formula  space group  functional  energy of formation [eV/atom]
Y2ThSi3  Cmcm  r2SCAN  -0.81